We ran r2SCAN meta-GGA on orthorhombic sodium erbium titanium oxide NaErTi₂O₆ [Pmn2₁, no. 31] and found that its density is 5.85 g/cm³ and its energy above competing phases is -4 meV/atom.
We ran r2SCAN meta-GGA on the (112̄1) face of hexagonal SmAuIn intermetallic [P6̄2m, no. 189] and found that its adsorption energy of H by r2SCAN is -0.623 eV, its adsorption energy of CO by r2SCAN is -1.19 eV and its adsorption energy of H less that of CO by r2SCAN is 0.57 eV.
When the (011̄2) face of rhombohedral Nb₄Re intermetallic [R3̄m, no. 166] is calculated with r2SCAN meta-GGA, the surface energy is 2.7 J/m².
When the (201) surface of CaAu2Si [Pnma] is calculated with r2SCAN meta-GGA, the work function is 3.8 eV.
When the (0001) face of rhombohedral platinum telluride Pt₂Te₃ [R3̄m, no. 166] (sites: 1) is calculated with RPA, on RPBE's structures, the adsorption energy of O in the RPA is 2.49 eV.
When monoclinic Al₁₅YAs₁₆S₄₈ [Cm, no. 8] is calculated with optB86b-vdW, the formation energy is -0.6 eV per atom.
We ran RPBE on the (111) surface of Mn23B6 [Fm-3m] and found that its adsorption energy of H by RPBE is -0.57 eV, its adsorption energy of OH by RPBE is -0.80 eV and its adsorption energy of H less that of OH by RPBE is 0.23 eV.
We ran a hydrogen-like model (on r2SCAN's band mass) on an aluminum interstitial defect in monoclinic CdAg₄Ge₂S₇ [Cc, no. 9] (remark: a hydrogen-like estimate) and found that its defect's donor level, below the conduction-band bottom is 0.03 eV.